Calculated properties

Ba2O6PtTi (space group Fm-3m) was studied in DFT (r2SCAN), where its average volume per atom equals 12.9 Å^3/atom.

BaCu2GeSe4 (space group I222) ((001) plane strained biaxially by +1.5%) was studied in DFT-LDA, where its average volume per atom equals 24.3 Å^3/atom.

Within mBEEF, Sr5CaAg4Zn2 (space group C2/m) is found to have an average volume per atom of 29.6 Å^3/atom.

Ge2Ru3Ta (space group P4/mmm) (uniaxial [001] strain of +1.6%) was studied in HSEsol, where its average volume per atom equals 13.9 Å^3/atom.